DFT results

p(2×2)-O/Ir(111) (0.25 ML, fcc hollow), surface Ir atom (bonded to O and 9 Ir, and to N of the adsorbate; 1.0 Å below the adsorbate-free surface's top heavy atom) beside intact adsorbed NH2, surface coverage 0.98 nm⁻² by PBEsol ΔSCF on r²SCAN+rVV10 geometries -> core-level Ir 4f7/2 binding energy (from the Fermi level, calibrated to one measured line) 60.95 eV, core-level Ir 4f7/2 binding-energy shift (relative to the substrate's own line) 0.14 eV